DFT results

Calculations on C₁₁H₈N₃NiS₄ (P-1) with r2SCAN+rVV10 yield a calculated smallest direct band-gap energy Eg,dir of 1.20 eV.